Relaxed structures from a DFT study of interstitial Cu at the perfect screw dislocation in CdTe (F-43m)

They can include metastable forms and reference structures, such as a clean host or a free molecule. Learned potentials proposed many of the starting structures, and made any amorphous part.

The defect in the dipole's cell (Cd288CuTe288, charge +1), relaxed in r2SCAN:
577
Lattice="24.4714 -22.6404 2.3182 23.7863 22.6404 -2.3204 0 0 18.5481" pbc="T T T"
Te 14.305 10.777 -1.08
Cd 33.039 11.878 -0.875
Cd 30.334 8.115 -0.799
Cd 17.002 11.633 -0.79
Te 17.035 14.46 -0.776
Te 27.676 7.126 -0.669
Te 30.358 10.942 -0.709
Cd 22.311 7.972 -0.649
Te 22.331 10.807 -0.626
Cd 24.991 11.794 -0.602
Cd 19.664 15.49 -0.475
Cd 27.65 15.611 -0.493
Te 24.991 14.626 -0.433
Te 27.593 18.437 -0.199
Te 19.609 18.321 -0.13
Cd 22.257 19.32 -0.096
Te 2.279 -0.458 0.268
Cd 4.935 0.521 0.306
Cd 45.145 0.415 0.395
Cd 14.45 -3.309 0.479
Te 10.293 -0.432 0.52
Te 42.477 -0.585 0.568
Te 4.901 3.348 0.565
Cd 39.771 4.208 0.836
Cd 7.567 4.295 0.756
Te 7.575 7.131 0.807
Cd 37.088 0.521 1.037
Te 39.747 7.045 1.013
Cd 36.17 -7.108 1.117
Te 36.426 -4.244 1.086
Te 37.064 3.342 1.126
Cd 10.263 8.018 1.078
Cd 12.966 11.721 1.218
Te 12.946 3.243 1.29
Cd 34.386 8.07 1.265
Cd 11.929 -6.95 1.428
Cd 12.916 0.408 1.398
Te 15.629 6.989 1.369
Te 34.379 10.906 1.414
Cd 15.634 4.152 1.533
Cd 31.664 4.364 1.489
Te 31.692 7.184 1.5
Te 9.256 -7.927 1.634
Te 34.343 -0.231 1.559
Cd 18.309 7.915 1.568
Te 18.33 10.748 1.553
Cd 29.004 11.858 1.625
Te 11.934 -4.116 1.739
Te 20.994 3.234 1.717
Te 29.015 3.371 1.706
Te 23.665 7.056 1.673
Cd 26.324 8.042 1.655
Te 26.343 10.874 1.709
Cd 20.989 11.735 1.692
Cd 34.089 -2.974 1.752
Te 18.34 -0.579 1.834
Cd 23.65 4.224 1.765
Te 20.987 14.568 1.848
Te 29.006 14.688 1.806
Cd 20.994 0.406 1.942
Cd 28.989 0.552 1.887
Cd 23.644 15.555 1.896
Cd 6.465 -3.219 2
Te 26.36 -0.465 1.993
Cu 40.068 -4.573 2.132
Cd 26.238 19.372 2.144
Te 23.585 18.38 2.209
Te 23.83 -4.284 2.432
Te 31.75 -4.233 2.44
Cd 26.459 -3.276 2.398
Cd 18.511 -3.359 2.499
Te 6.281 -0.431 2.606
Cd 0.921 0.475 2.607
Te 46.518 -0.512 2.682
Te 29.356 -7.982 2.833
Cd 23.956 -7.106 2.764
Te 15.863 -4.303 2.804
Cd 8.927 0.543 2.844
Te 21.329 -19.391 2.943
Cd 24 -18.42 2.86
Te 26.687 -11.779 2.947
Te 21.295 -8.07 2.852
Cd 32.046 -7.089 2.932
Cd 41.106 0.357 2.943
Te 24.004 -15.583 2.98
Cd 26.674 -14.62 2.981
Cd 21.31 -10.903 2.988
Cd 29.358 -10.829 3.023
Cd 18.643 -14.675 3.115
Cd 15.932 -7.12 3.116
Te 41.081 3.209 3.134
Te 8.921 3.366 3.085
Te 18.638 -11.841 3.166
Te 34.74 -11.775 3.24
Cd 37.894 -3.249 3.311
Te 38.357 -0.463 3.363
Te 11.603 7.056 3.424
Cd 38.415 8.029 3.354
Cd 13.27 -10.798 3.531
Te 37.469 -8.074 3.465
Cd 35.725 4.311 3.465
Cd 11.599 4.213 3.575
Te 35.721 7.138 3.578
Te 14.306 10.785 3.56
Te 13.263 -7.961 3.701
Cd 14.293 7.947 3.668
Cd 40.175 -7.225 3.821
Te 14.297 -0.661 3.84
Te 33.023 3.464 3.802
Cd 30.342 8.109 3.833
Cd 33.044 11.872 3.755
Cd 32.933 0.665 3.897
Te 16.964 3.187 3.877
Te 19.653 6.985 3.895
Te 30.363 10.937 3.925
Cd 16.988 11.693 3.86
Te 16.984 14.523 3.906
Cd 7.894 -7.006 3.979
Cd 19.632 4.15 4.019
Cd 27.661 4.294 4.028
Te 27.682 7.123 3.967
Cd 22.312 7.974 3.987
Te 22.332 10.809 4.01
Cd 24.993 11.794 4.035
Cd 16.944 0.343 4.109
Te 25.008 3.302 4.09
Cd 27.65 15.611 4.142
Cd 10.465 -3.168 4.185
Te 30.344 -0.406 4.22
Te 24.991 14.626 4.201
Cd 19.635 15.497 4.172
Te 7.822 -4.17 4.281
Te 22.366 -0.524 4.283
Cd 25.01 0.477 4.299
Te 27.589 18.437 4.438
Cd 42.776 -3.339 4.523
Te 19.597 18.328 4.525
Te 40.169 -4.475 4.573
Cd 22.245 19.322 4.552
Te 27.806 -4.246 4.735
Cd 22.499 -3.33 4.738
Cd 30.404 -3.194 4.733
Te 19.856 -4.314 4.832
Te 2.279 -0.458 4.903
Cd 4.936 0.521 4.942
Cd 45.153 0.424 5.033
Te 25.316 -8.031 5.094
Cd 27.981 -7.071 5.131
Cd 14.45 -3.308 5.116
Te 25.357 -19.335 5.168
Cd 28.024 -18.364 5.205
Cd 19.949 -7.133 5.168
Te 42.484 -0.574 5.207
Te 10.293 -0.432 5.158
Te 4.902 3.348 5.201
Cd 19.973 -18.467 5.279
Te 28.032 -15.527 5.302
Cd 22.651 -14.667 5.304
Te 22.66 -11.829 5.305
Cd 25.327 -10.869 5.259
Te 33.453 -7.939 5.302
Te 19.978 -15.627 5.421
Cd 30.705 -14.572 5.431
Te 30.727 -11.727 5.357
Te 17.283 -8.065 5.427
Cd 7.568 4.297 5.393
Te 7.577 7.134 5.443
Cd 17.294 -10.896 5.495
Cd 33.414 -10.802 5.534
Cd 39.774 4.222 5.483
Te 36.394 -4.235 5.66
Cd 37.069 0.564 5.714
Te 39.75 7.057 5.652
Cd 10.265 8.024 5.716
Te 14.61 -11.775 5.822
Cd 36.158 -7.104 5.766
Te 37.06 3.377 5.773
Te 12.946 3.244 5.927
Cd 34.381 8.088 5.922
Cd 12.971 11.739 5.858
Cd 12.916 0.409 6.035
Te 15.628 6.993 6.008
Cd 11.93 -6.95 6.063
Cd 31.661 4.37 6.14
Te 31.691 7.189 6.142
Te 34.378 10.92 6.058
Te 34.332 -0.214 6.211
Cd 15.634 4.155 6.17
Cd 18.307 7.92 6.198
Te 18.329 10.752 6.175
Te 9.259 -7.932 6.268
Te 20.996 3.234 6.349
Te 29.017 3.367 6.347
Te 23.668 7.057 6.307
Cd 26.328 8.041 6.29
Te 26.347 10.873 6.343
Cd 20.988 11.737 6.328
Cd 29.008 11.855 6.259
Te 11.934 -4.116 6.374
Cd 34.083 -2.956 6.408
Cd 23.651 4.226 6.4
Te 29.009 14.686 6.44
Te 18.341 -0.578 6.47
Cd 28.997 0.548 6.536
Te 20.989 14.569 6.476
Cd 23.644 15.558 6.529
Cd 6.461 -3.22 6.637
Te 26.366 -0.467 6.633
Cd 20.995 0.406 6.575
Cd 26.232 19.372 6.782
Te 23.58 18.382 6.85
Cd 26.481 -3.277 7.04
Te 23.846 -4.28 7.071
Te 31.752 -4.233 7.08
Cd 18.51 -3.358 7.135
Te 6.279 -0.432 7.244
Cd 0.925 0.477 7.244
Te 46.522 -0.507 7.319
Cd 23.962 -7.102 7.402
Te 15.862 -4.301 7.441
Cd 24.004 -18.416 7.498
Te 21.3 -8.066 7.489
Te 29.356 -7.98 7.471
Cd 8.926 0.542 7.481
Te 21.332 -19.384 7.581
Te 24.006 -15.58 7.617
Cd 26.676 -14.617 7.618
Te 26.687 -11.777 7.584
Cd 21.315 -10.898 7.626
Cd 32.047 -7.09 7.58
Cd 41.098 0.348 7.589
Cd 29.358 -10.827 7.661
Te 8.92 3.365 7.722
Cd 18.648 -14.668 7.753
Te 18.642 -11.835 7.803
Cd 15.933 -7.117 7.754
Te 41.082 3.206 7.771
Te 34.745 -11.769 7.882
Cd 37.854 -3.285 7.891
Te 38.356 -0.483 7.979
Cd 38.415 8.033 7.996
Te 37.468 -8.057 8.105
Cd 35.728 4.313 8.128
Te 11.602 7.055 8.06
Cd 13.272 -10.794 8.169
Cd 11.598 4.212 8.212
Te 35.722 7.141 8.224
Te 14.298 10.791 8.202
Te 13.264 -7.957 8.339
Cd 14.29 7.954 8.305
Te 33.024 3.467 8.449
Cd 33.043 11.876 8.401
Cd 40.139 -7.122 8.536
Te 14.296 -0.661 8.476
Te 16.964 3.185 8.511
Te 19.656 6.979 8.52
Cd 30.34 8.112 8.475
Cd 16.984 11.684 8.484
Te 17.006 14.51 8.524
Cd 7.897 -7.009 8.613
Cd 32.946 0.666 8.573
Te 27.681 7.124 8.605
Cd 22.313 7.975 8.621
Te 22.334 10.809 8.643
Te 30.361 10.94 8.565
Cd 16.943 0.341 8.744
Te 25.007 3.303 8.726
Cd 19.633 4.145 8.651
Cd 27.659 4.296 8.666
Cd 24.995 11.794 8.668
Cd 10.467 -3.169 8.82
Te 24.995 14.625 8.832
Cd 19.646 15.512 8.799
Cd 27.653 15.61 8.776
Te 7.825 -4.173 8.915
Te 22.363 -0.523 8.918
Te 30.355 -0.407 8.867
Cd 25.007 0.478 8.933
Te 27.596 18.437 9.068
Te 40.127 -4.35 9.158
Cd 42.755 -3.313 9.172
Te 19.582 18.329 9.158
Cd 22.225 19.325 9.19
Te 27.829 -4.24 9.379
Cd 22.498 -3.329 9.369
Cd 30.437 -3.194 9.394
Te 19.855 -4.314 9.467
Te 2.277 -0.458 9.543
Cd 4.933 0.52 9.58
Te 25.321 -8.027 9.732
Cd 45.16 0.433 9.669
Te 25.361 -19.334 9.805
Cd 28.027 -18.364 9.841
Cd 19.95 -7.132 9.804
Cd 27.985 -7.065 9.772
Cd 14.45 -3.308 9.753
Te 10.292 -0.434 9.794
Te 4.901 3.347 9.839
Cd 19.971 -18.465 9.919
Te 28.033 -15.527 9.939
Cd 22.653 -14.665 9.942
Te 22.663 -11.826 9.942
Cd 25.331 -10.865 9.897
Te 33.443 -7.944 9.946
Te 42.495 -0.547 9.852
Te 30.724 -11.729 9.995
Cd 7.566 4.295 10.03
Te 19.981 -15.624 10.058
Cd 30.705 -14.573 10.068
Cd 17.295 -10.894 10.133
Te 17.284 -8.063 10.064
Cd 39.78 4.22 10.121
Te 7.576 7.131 10.08
Cd 33.41 -10.802 10.175
Te 36.385 -4.258 10.285
Te 39.753 7.056 10.289
Cd 36.149 -7.105 10.414
Cd 37.141 0.54 10.377
Te 37.076 3.357 10.417
Cd 10.263 8.022 10.354
Te 14.611 -11.771 10.461
Cd 12.962 11.768 10.496
Te 12.945 3.242 10.563
Te 15.629 6.988 10.64
Cd 34.382 8.083 10.57
Cd 11.93 -6.95 10.702
Cd 12.915 0.407 10.671
Te 34.378 10.916 10.7
Cd 15.633 4.151 10.805
Cd 31.66 4.371 10.784
Te 31.689 7.191 10.783
Cd 18.312 7.902 10.826
Te 18.34 10.731 10.79
Te 9.258 -7.928 10.908
Te 34.373 -0.189 10.871
Te 23.665 7.057 10.943
Cd 26.325 8.043 10.927
Cd 29.005 11.858 10.897
Te 11.934 -4.116 11.012
Te 20.994 3.234 10.986
Te 29.014 3.37 10.985
Cd 23.649 4.225 11.036
Te 26.343 10.875 10.98
Cd 20.988 11.742 10.959
Te 18.34 -0.579 11.106
Te 20.995 14.572 11.107
Te 29.007 14.688 11.077
Cd 34.164 -2.925 11.152
Cd 20.994 0.405 11.212
Cd 28.991 0.551 11.171
Cd 23.649 15.555 11.161
Cd 6.467 -3.22 11.27
Te 26.361 -0.465 11.268
Cd 26.246 19.375 11.411
Te 23.597 18.381 11.469
Te 23.837 -4.281 11.703
Te 31.8 -4.214 11.735
Cd 38.798 -3.529 11.687
Cd 26.47 -3.277 11.666
Cd 18.51 -3.359 11.772
Te 6.28 -0.433 11.88
Cd 0.919 0.475 11.884
Cd 23.96 -7.103 12.038
Te 46.517 -0.506 11.96
Cd 24.01 -18.41 12.135
Te 21.298 -8.066 12.126
Te 29.364 -7.972 12.11
Te 15.862 -4.302 12.078
Cd 8.925 0.541 12.118
Te 21.34 -19.375 12.217
Te 26.692 -11.773 12.222
Cd 32.055 -7.077 12.231
Cd 41.077 0.372 12.236
Te 24.01 -15.575 12.255
Cd 26.68 -14.613 12.255
Cd 21.315 -10.899 12.263
Cd 29.363 -10.819 12.3
Cd 18.649 -14.669 12.391
Te 18.642 -11.835 12.441
Cd 15.932 -7.119 12.392
Te 41.095 3.219 12.412
Te 8.919 3.363 12.359
Te 34.745 -11.773 12.517
Te 38.444 -0.684 12.525
Cd 38.415 8.024 12.635
Te 11.601 7.049 12.697
Cd 13.271 -10.795 12.809
Te 37.467 -8.044 12.756
Cd 11.597 4.207 12.849
Cd 35.738 4.289 12.773
Te 14.302 10.778 12.827
Te 35.726 7.119 12.865
Cd 14.289 7.943 12.938
Te 13.264 -7.958 12.978
Cd 33.04 11.877 13.039
Cd 40.178 -7.113 13.127
Te 14.296 -0.663 13.113
Te 16.963 3.184 13.148
Te 33.023 3.466 13.09
Cd 30.335 8.114 13.113
Cd 17.003 11.624 13.111
Te 17.05 14.438 13.113
Cd 32.946 0.665 13.213
Te 19.653 6.978 13.159
Te 27.676 7.125 13.243
Te 30.358 10.942 13.203
Cd 7.895 -7.006 13.252
Cd 19.632 4.145 13.289
Cd 27.656 4.296 13.303
Cd 22.31 7.974 13.258
Te 22.331 10.809 13.277
Cd 24.991 11.794 13.306
Cd 16.942 0.34 13.381
Te 25.003 3.303 13.363
Cd 19.655 15.498 13.445
Cd 27.653 15.612 13.414
Cd 10.466 -3.169 13.458
Te 30.346 -0.401 13.501
Te 24.994 14.626 13.469
Te 7.824 -4.171 13.553
Te 22.361 -0.523 13.556
Cd 25.004 0.477 13.57
Te 27.595 18.438 13.707
Cd 42.633 -3.448 13.808
Te 19.629 18.325 13.768
Cd 22.264 19.326 13.809
Te 40.05 -4.462 13.956
Te 27.805 -4.245 14.006
Cd 22.496 -3.329 14.006
Cd 30.406 -3.191 14.003
Te 19.854 -4.316 14.104
Te 2.279 -0.458 14.18
Cd 4.934 0.521 14.217
Cd 45.126 0.404 14.309
Te 25.359 -19.334 14.443
Te 25.315 -8.03 14.369
Cd 19.948 -7.135 14.441
Cd 27.98 -7.07 14.406
Cd 14.45 -3.309 14.39
Te 10.292 -0.433 14.431
Cd 28.025 -18.364 14.479
Cd 25.328 -10.867 14.534
Te 42.48 -0.618 14.471
Te 4.9 3.347 14.476
Cd 19.985 -18.462 14.559
Te 28.033 -15.527 14.576
Cd 22.654 -14.664 14.58
Te 22.66 -11.826 14.58
Te 30.729 -11.726 14.631
Te 33.469 -7.933 14.583
Te 19.982 -15.623 14.697
Cd 30.706 -14.57 14.704
Te 17.282 -8.068 14.702
Cd 7.566 4.294 14.667
Te 7.574 7.13 14.717
Cd 17.293 -10.899 14.771
Cd 33.415 -10.789 14.804
Cd 39.754 4.191 14.754
Te 36.435 -4.192 14.901
Cd 37.13 0.359 14.893
Te 39.741 7.03 14.927
Te 37.08 3.222 15.016
Cd 10.261 8.016 14.989
Te 14.609 -11.78 15.099
Cd 36.162 -6.99 15.052
Cd 12.964 11.725 15.124
Te 12.945 3.24 15.201
Cd 34.381 8.082 15.2
Cd 11.928 -6.95 15.34
Cd 12.916 0.406 15.309
Te 15.628 6.985 15.277
Te 34.377 10.914 15.334
Cd 15.633 4.149 15.443
Cd 31.654 4.374 15.417
Te 31.687 7.193 15.419
Te 18.342 10.721 15.445
Te 9.256 -7.927 15.546
Te 34.359 -0.296 15.472
Cd 18.313 7.893 15.473
Cd 29.002 11.859 15.535
Te 11.933 -4.116 15.65
Te 20.991 3.236 15.626
Te 29.01 3.369 15.622
Te 23.661 7.058 15.581
Cd 26.321 8.044 15.565
Te 26.34 10.876 15.619
Cd 20.992 11.728 15.6
Cd 34.111 -3.07 15.722
Te 18.339 -0.579 15.744
Cd 23.647 4.226 15.674
Te 21.004 14.56 15.75
Te 29.004 14.689 15.717
Cd 28.986 0.549 15.807
Cd 23.656 15.555 15.802
Cd 6.466 -3.219 15.909
Te 26.357 -0.467 15.906
Cd 20.992 0.407 15.85
Te 23.596 18.38 16.112
Cd 26.246 19.374 16.053
Te 23.833 -4.284 16.341
Cd 26.466 -3.278 16.302
Te 31.713 -4.239 16.364
Cd 18.51 -3.36 16.409
Te 6.28 -0.432 16.517
Cd 0.92 0.477 16.52
Te 46.519 -0.508 16.594
Te 29.348 -7.99 16.746
Cd 23.955 -7.106 16.675
Te 15.861 -4.303 16.715
Cd 23.999 -18.423 16.773
Te 21.294 -8.072 16.764
Cd 32.035 -7.086 16.837
Cd 41.114 0.33 16.827
Cd 8.926 0.542 16.755
Te 21.332 -19.398 16.858
Te 24.004 -15.586 16.892
Cd 26.674 -14.623 16.892
Te 26.684 -11.783 16.859
Cd 21.308 -10.905 16.9
Cd 29.355 -10.835 16.934
Cd 18.637 -14.684 17.028
Cd 15.931 -7.12 17.028
Te 41.078 3.188 17.044
Te 8.92 3.365 16.997
Te 18.636 -11.847 17.078
Te 34.739 -11.779 17.151
Cd 37.842 -3.344 17.173
Te 38.381 -0.541 17.263
Cd 35.751 4.252 17.34
Te 11.602 7.051 17.334
Cd 38.408 8.019 17.265
Cd 13.27 -10.797 17.444
Te 37.467 -8.079 17.365
Cd 11.598 4.209 17.486
Te 35.727 7.091 17.479
Te 13.263 -7.96 17.614
Cd 14.291 7.941 17.576
Cd 40.184 -7.291 17.709
Te 33.032 3.451 17.707
Te 14.297 -0.662 17.751
Cd 32.957 0.649 17.781
Te 16.964 3.184 17.787
Te 19.652 6.982 17.81
Cd 7.893 -7.005 17.89
Cd 19.632 4.147 17.932
Cd 27.654 4.297 17.939
Cd 16.944 0.34 18.02
Te 25.002 3.303 18
Cd 10.466 -3.168 18.096
Te 30.354 -0.402 18.132
Te 40.204 -4.515 18.23
Te 7.823 -4.17 18.192
Te 22.359 -0.524 18.194
Cd 25.002 0.477 18.208
Cd 42.786 -3.346 18.412
Te 27.792 -4.248 18.65
Cd 22.494 -3.33 18.643
Cd 30.386 -3.188 18.65
Te 19.852 -4.317 18.742
Te 25.313 -8.034 19.006
Cd 27.977 -7.072 19.042
Te 25.359 -19.334 19.081
Cd 28.026 -18.364 19.116
Cd 19.946 -7.136 19.078
Cd 19.965 -18.475 19.189
Te 28.033 -15.527 19.213
Cd 22.647 -14.672 19.215
Te 22.657 -11.833 19.216
Cd 25.325 -10.871 19.17
Te 33.457 -7.935 19.207
Te 19.976 -15.634 19.333
Cd 30.706 -14.572 19.342
Te 30.728 -11.728 19.268
Te 17.28 -8.07 19.338
Cd 17.291 -10.902 19.406
Cd 33.415 -10.796 19.439
Te 14.607 -11.785 19.733
